Si22C22O33H66 supercell representing low-k OSG (SiCOH) with one terminal methyl per Si, one H2 molecule, at the bottleneck in one periodic cell, closest contact 2.34 Å between H of the gas and H of the glass, opening centred 2.02 Å from the nearest atom of the undisturbed structure by transition-state theory on r2SCAN+rVV10 (remark: not checked against measurements; the glass is a bond-switching model; uncertain by an order of magnitude or more; a real film may be far more permeable) -> log₁₀[P/(mol m⁻¹ s⁻¹ Pa⁻¹)] (that cell, dilute gas, 25 °C) -14.7, log₁₀[P/(mol m⁻¹ s⁻¹ Pa⁻¹)] (that cell, dilute gas, 200 °C) -13.9, log₁₀[P/(mol m⁻¹ s⁻¹ Pa⁻¹)] (that cell, dilute gas, 400 °C) -13.5
NaCl-type MgO with 1 Be substituted for Mg per 16 formula units, pseudomorphic (111) layer on NbN, Cm symmetry by r2SCAN+rVV10 (remark: not checked against measurements) -> energy of the strained cell relative to the stress-free cell 118.9 meV per formula unit, average in-plane stress (tensile positive) 17.1 GPa, biaxial strain (positive = tensile) 5.51 %
otherwise H-passivated 4H-SiC(000-1), reaction SiHCl(g) → SiHCl* (addition to dangling bonds; the Si atom bridges the two sites) at two neighbouring top atoms (bare C and bare C), 0.98 nm² supercell by HSE06-D3(BJ)//r2SCAN+rVV10 (remark: not checked against measurements) -> reaction energy from separated reactants to product -5.16 eV
HfO2 in the polar orthorhombic Pca2₁ phase with Y on 6.25% of the cation sublattice, layered by filling adjacent cation planes ⊥ b in turn, and charge-compensating vacancies on 1.56% of O sites, lowest unconstrained ferroelectric switching pathway identified for 32 f.u., Hf30Y2O63 supercell, zero external stress by HSE06 on r2SCAN+rVV10 geometries -> calculated energy gap (at the transition state) 5.5 eV
bare Mo(110), C atom (in CH3; bonded to 3 H, and to 3 Mo of the surface) of the adsorbed product of the step AlMe3 → AlMe2* + Me*, coverage 0.89 per nm² by r2SCAN ΔSCF on r2SCAN+rVV10 geometries (remark: its lab check passed, but had no case like this; the product may have lower forms) -> C 1s XPS peak position on a Fermi-referenced binding-energy scale calibrated with one measured line 284.25 eV
missing As atom near the interface of Al2O3 on In0.5Ga0.5As(001) terminated by cations, In0.5Ga0.5As side of interface 2 between the lower cation-terminated In0.5Ga0.5As(001) surface and Al2O3, depth 4.8 Å, site bonded to 2 Ga and 2 In by DFT-HSE06 (remark: one site in one model; a metastable level; this method missed its lab check) -> vertical charge transition level above the In0.5Ga0.5As VBM (charge +3 → +2) 0.63 eV, relaxation energy after the vertical transition from charge +3 to +2 0.48 eV, vertical charge transition level above the In0.5Ga0.5As VBM (charge +2 → +3) -0.47 eV, relaxation energy after the vertical transition from charge +2 to +3 0.63 eV, ΔQ (+3/+2) 8.9 amu^½ Å
a free-standing (001) film of 6 cation layers cut from polar orthorhombic (Pca21) HfO2, polar axis c, bare, faces named by its polarization as cut by PBEsol on r2SCAN+rVV10 geometries (remark: not checked against measurements; the film left that phase as it relaxed, and what it became depends on the search) -> slab energy in excess of the bulk crystal divided by the total area of both surfaces 1.498 J/m², E_rel (reference: bulk monoclinic P21/c) 468.2 meV per cation, vacuum level on the side the polarization points toward minus that on the opposite side 0.00 eV
clean AlN(000-1) with a 2×2 Al-adatom reconstruction, reaction NH3(g) → NH2* + H* (dissociative adsorption; NH2 goes to the Al adatom and H to the N rest atom) at an adatom and the nearest rest atom (bare Al and bare N), 1.00 nm² supercell by r2SCAN+rVV10 -> Bader charge on the reacting Al atom in the transition state 2.44 e, Bader charge on the reacting H atom in the transition state 0.48 e
zincblende cadmium telluride (F-43m, No. 216), Cd-site Fe by DFT-HSE06 -> nearest-neighbour distance d_NN of Fe (neighbour: Te), charge 0 2.71 angstrom, iron displacement from the lattice site in the 0 charge state 0.05 angstrom
t-Hf0.5Zr0.5O2:Pb (P42/nmc) with 9.38% Pb on the cation sublattice and 4.69% charge-compensating V_O on the O sublattice, fully relaxed Zr15Hf14Pb3O61 supercell, one special quasi-random structure by DFT-HSE06 (remark: the same calculation in r2SCAN+rVV10 missed its lab check; the tetragonal cell is distorted, and is tetragonal only on average) -> mean static dielectric constant at fixed strain 28.6, lowest eigenvalue of the clamped static dielectric tensor 24.1, intermediate principal clamped static permittivity ε^S 29.3, largest principal static ε_r at constant strain 32.4
formation of the GeH2F⁺/Cl⁻ ion pair in electron collisions with free GeH2FCl molecules by CCSD(T)//ωB97X-D3(BJ) (remark: not checked against measurements) -> minimum energy thermochemically required for the reaction at 0 K 8.92 eV
elementary step CH3NH* → CH3N* + H* at the Al/Ir-terminated (110) surface of IrAl by optB88-vdW//rev-vdW-DF2 (remark: the same calculation in rev-vdW-DF2 missed its lab check) -> E_TS − E_IS, with the adsorbed reactant as initial state 0.90 eV
AlMe2Cl adsorbed on hydroxylated anatase TiO2(001), with 4.7 terminal OH per nm², non-dissociative adsorption, θ = 0.78 nm⁻² by RPBE-D3//r2SCAN+rVV10 (remark: not checked against measurements; the real surface's reconstruction is left out; counts from the monomer, though the vapour can be largely dimers; at best metastable, as a reacted form is lower in r2SCAN+rVV10) -> adsorption energy (negative if bound) -1.45 eV
gas-phase dissociative electron attachment e⁻ + InMe2(NCO) → InMe2⁻ + NCO by ωB97M-V//ωB97X-D3(BJ) (remark: not checked against measurements) -> minimum energy thermochemically required for the reaction at 0 K 2.95 eV
γ-indium monoselenide (R3m, No. 160), Cl at an interstitial site, Δμ_i = 0 for all elements, relative to the elemental phases by r2SCAN+rVV10 with HSE06 band edges (remark: a lower state may be missing; not converged with the cell's size; not checked against measurements) -> defect formation energy at mid-gap -1.23 eV, favored charge state for the Fermi level at the gap center 1 e
amorphous Al2O3 with 7.2 OH per nm², reaction O-H* + Si(nPr)Cl3 → O-Si(nPr)Cl2* + HCl (Si(nPr)Cl3 = trichloro(propyl)silane), 1.11 nm² cell, gas at 10 Pa by transition-state theory on HSE06-D3(BJ)//r2SCAN+rVV10 (remark: r2SCAN+rVV10 missed its lab check on sticking probabilities; includes a surface proton's move; one patch of a glass that a learned potential made; other bonds change too; the slab has a lower form) -> Arrhenius activation energy of the surface reaction starting from the adsorbed state at 250 °C 0.11 eV, log10 of the surface reaction rate constant relative to the adsorbed state, k in s⁻¹, T = 250 °C 11.4
gas-phase dissociative ionization e⁻ + InMe2(Me-amd) → InMe(Me-amd) + CH3⁺ + 2 e⁻, Me-amd: N,N'-dimethylacetamidinato by ωB97M-V//ωB97X-D3(BJ) (remark: not checked against measurements) -> minimum energy thermochemically required for the reaction at 0 K 12.56 eV
gaseous Ta(NEtMe)2, name: bis(ethylmethylamido)tantalum by ωB97M-V//ωB97X-D3(BJ) -> spin multiplicity of the lowest electronic state 2
reaction [Ge(HO2)(OH)3(H2O)] + H2O2 ⇌ [Ge(HO2)2(OH)2(H2O)] + H2O in aqueous solution, ligand, in any protonation state: peroxide by ωB97M-V/SMD//B3LYP-D4 with 12 explicit outer waters plus a DLPNO-CCSD(T) correction found without them (remark: not checked against measurements, and ωB97M-V/SMD's mean absolute error on binding constants is 1.8 log units) -> decadic logarithm of K_eq at 25 °C -2.9
polar orthorhombic (Pca21) ZrO2 with Si on 6.25% of the cation sites and uncompensated vacancies on 1.56% of the O sites, stress-free, one quasi-random Zr30Si2O63 cell by r2SCAN+rVV10 -> Born effective charge Z* of Si (average) 4.15 e, Born effective charge Z* of Zr (average) 5.27 e, Born effective charge Z* of O (average) -2.64 e
polar orthorhombic (Pca21) ZrO2 with Mg on 9.38% of the cation sites and compensating vacancies on 4.69% of the O sites, stress-free, one quasi-random Zr29Mg3O61 cell by DFT-HSE06 (remark: not checked against measurements; a more distorted form of the stress-free polar phase is lower) -> Hill bulk modulus, B_H 181 GPa, Hill average of the shear modulus, μ_H 84 GPa
an adlayer of NO on Si-terminated IrSi(011) (axes b < a < c), 1.57 nm² cell by r2SCAN+rVV10//rev-vdW-DF2 (remark: not checked against measurements; lies above a mixture of thinner and denser layers in rev-vdW-DF2; may be too high, as it was run without spin) -> integral adsorption energy per adsorbate at 5.1 nm⁻² (negative if bound) -1.73 eV
free pair of neutral sulfur and chromium atoms, lowest state identified, atoms colliding head-on, vs. initial relative kinetic energy by scalar-relativistic LDA (remark: not checked against measurements) -> minimum internuclear distance at a collision energy of 1000 eV 0.4617 angstrom, minimum internuclear distance at a collision energy of 3000 eV 0.3045 angstrom
HfZrO4 (HZO) (Pc, No. 7), H at an interstitial site, polar o-phase, Hf/Zr on alternating (001) planes, q = +1, defect point group C1 by DFT-r2SCAN -> length of the defect's H-O bond 0.974 angstrom, H···O distance from the defect H atom to the nearest acceptor it points toward 1.99 angstrom, total magnetic moment (spin contribution) 0 μ_B
gaseous PtF5, name: platinum pentafluoride by binary-encounter-Bethe (BEB) theory on Hartree-Fock orbitals with an ωB97M-V threshold (remark: not checked against measurements; its ionization threshold is unsure; Hartree-Fock's electronic state may differ from DFT's) -> maximum total electron ionization cross section σ_max 8.52 Å², electron energy at the ionization cross section maximum 126 eV
the aqueous equilibrium [Ti(OH)4(H2O)2] + Br⁻ + H⁺ ⇌ [TiBr(OH)3(H2O)2] + H2O by ωB97M-V/SMD//B3LYP-D4 with no outer waters and a literature proton hydration energy (remark: not checked against measurements, and ωB97M-V/SMD's mean absolute error on binding constants is 8.1 log units) -> decadic logarithm of K_eq at 25 °C 5.7, Δ_rG⦵(25 °C) -32.3 kJ mol⁻¹
dissociative ionization of gaseous CuBr by electron impact to give Cu + Br⁺ + 2 e⁻ by CCSD(T)//ωB97X-D3(BJ) (remark: not checked against measurements; includes a large, rough spin-orbit shift) -> minimum energy thermochemically required for the reaction at 0 K 14.95 eV
gas-phase reaction AlF3(py) → AlF3 + pyridine, py: pyridine by a collision-limit estimate on CCSD(T)//PBE0-D3(BJ) (remark: not checked against measurements) -> log10 of an upper bound on the high-pressure rate constant in s⁻¹ at 200 °C -1.8, log10 of an upper bound on the high-pressure rate constant in s⁻¹ at 300 °C 1.6, log10 of an upper bound on the high-pressure rate constant in s⁻¹ at 400 °C 4.0
amorphous InGaZnO4, O atom (bonded to 1 In, 1 Ga and 1 Zn at 1.85 to 2.12 Å), defect-free, quenched sample 7 by DFT-r2SCAN (remark: such values missed their lab check; a learned potential made the glass) -> nuclear quadrupole coupling constant C_Q of ¹⁷O 5.18 MHz, electric-field-gradient (EFG) asymmetry η 0.19
a-In–Ga–Zn–O with cation ratio In:Ga:Zn = 1:4:1, In atom (with a share of the trapped electrons; neighbours O at 2.08, 2.16, 2.35 and 2.42 Å; nearest metal Ga at 2.67 Å; 1.68 Å from the defect) at an O vacancy (charge 0; the missing O was bonded to 1 In and 1 Ga; nearest metals Ga at 1.6 Å, In at 1.7 Å, Ga at 2.8 Å, Zn at 3.0 Å and Ga at 3.7 Å) by HSE06 on r2SCAN geometries (remark: such values missed their lab check, which had only other elements; a learned potential made the glass) -> ¹¹⁵In quadrupolar coupling constant C_Q -392 MHz, electric-field-gradient (EFG) asymmetry η 0.62
bare CoSi2(111), ending in a Si-Co-Si trilayer, Cl atom (bonded to Si and Co of the surface) of reacted TiCl4 (split into Cl3Ti (on Co and Si) and Cl (on Co and Si)), coverage 0.91 per nm² by r2SCAN on r2SCAN+rVV10 geometries (remark: other products may be lower) -> ground-state Bader charge of Cl -0.66 e, final-state Bader charge of Cl, including the core-hole charge -0.09 e, core-hole-induced increase in the adsorbate's Bader electron count (overestimates CT) 0.51
bare MgO(100), surface Mg atom (bonded to 5 O, and to F of the adsorbate; level with the adsorbate-free surface's top heavy atom; one of 4 alike) beside intact adsorbed SiF4, coverage 0.71 per nm² by r2SCAN ΔSCF on r2SCAN+rVV10 geometries (remark: its lab check passed, but had no case like this; its calibration, in a metal, may not carry over) -> Mg 2p3/2 BE (vs. E_vac of the adsorbate-free surface, one-point calibration to experiment) 54.10 eV